Simulation summary

compound & space group & system & functional & remark & electron effective mass [electron masses] & experiment \\
\hline
Ag$_{3}$InP$_{2}$O$_{8}$ & C2/m, no. 12 & +3% isotropic strain within the (001) plane & mBJ & - & 0.48 & - \\
Cd$_{2}$Mg$_{4}$S$_{3}$Se$_{3}$ & P3m1, no. 156 & - & EV93 & - & 0.24 & - \\
C14H14Cl2N2O4Pt & C2/c & at 1.5 GPa & HSE06+D3 & - & 2.88 & - \\
MgAlInGeO$_{6}$ & R3, no. 146 & same cell size and shape as MgAlInSnO$_{6}$ & MVS & - & 0.30 & - \\
Mg$_{4}$ZnS$_{5}$ & R3m, no. 160 & [11$\bar{2}$0] axis strained uniaxially by +1.5% & DFT-LDA & - & 0.23 & - \\
Pb$_{3}$SeTe$_{2}$ & Pmmn, no. 59 & - & GGA-PBEsol & doubtful & 0.13 & - \\
C$_{6}$H$_{10}$O$_{6}$ & C2, no. 5 & at a pressure of 4 GPa & HSE06+D3 & - & 5.76 & - \\
MgHg$_{2}$Zn$_{2}$Se$_{5}$ & R3m, no. 160 & - & MS0 & doubtful: the gap is so narrow that the bands may be inverted & 0.05 & - \\
O4 Pb1 Pt1 & I4$_1$md, tetragonal & - & SCAN & - & 0.34 & - \\
BaSr$_{2}$Mg$_{3}$O$_{6}$ & C2, no. 5 & shear strain of +3% between the [100] and [010] directions & HSE & - & 0.41 & - \\
indium(II) sulfide (InS) & P6$_{3}$/mmc, no. 194 & at a pressure of 2 GPa & r2SCAN+D3(BJ) & - & 0.17 & InS (orthorhombic, Pnnm) at ambient pressure: electron mass 0.4 m_e \\
PbSrBiSbO$_{6}$ & F$\bar{4}$3m, no. 216 & - & HSE & - & 0.34 & - \\
pyrochlore-type scandium pyrosilicate & - & - & DFT-LDA & - & 1.67 & - \\
K4OBr2 & I4/mmm & +3% uniaxial strain along [110] & r²SCAN & - & 0.42 & - \\
C$_{4}$H$_{5}$N$_{2}$O$_{3}$P & P2$_{1}$/c, no. 14 & at a pressure of 3 GPa & rVV10 & - & 2.20 & - \\
MgPb$_{2}$Hg$_{2}$Te$_{5}$ & Imm2, no. 44 & - & AK13 & doubtful & 0.60 & - \\
ScGa$_{2}$InN$_{4}$ & Pmm2, no. 25 & - & r²SCAN & - & 0.24 & - \\
MgZn$_{3}$SeTe$_{3}$ & P3m1, no. 156 & same cell size and shape as MgCd$_{3}$SeTe$_{3}$ & r²SCAN & - & 0.12 & - \\
Pb$_{6}$SiSe$_{8}$ & F$\bar{4}$3m, no. 216 & - & HSE & - & 0.40 & - \\
Ga5Al2Sb7 & I-4m2 & +1.2% uniaxial strain along [001] & r²SCAN & - & 0.04 & - \\
Hf$_{2}$N$_{2}$Se & P6$_{3}$/mmc, no. 194 & - & MS0 & - & 0.43 & - \\
Tl2Al2SeS3 & C2/m & - & vdW-DF3-opt2 & - & 0.80 & - \\
CaS2 & C2/c & - & TM & doubtful & 0.35 & - \\
PbCd$_{5}$Se$_{4}$Te$_{2}$ & P3m1, no. 156 & - & SG4 & - & 0.17 & - \\